Calculated properties

## baddeleyite-type hafnium dioxide, scandium dopant on a hafnium site adjacent to a silicon dopant on a hafnium site, charge -2, spin 1/2, about C1 symmetry, nucleus: Si with 3 O at 1.66 to 1.68 Å, part of the defect and with the most spin
DD-PBE0 on HSE06 geometries results
N↑ − N↓ in the atom's Voronoi cell: 0.610 electrons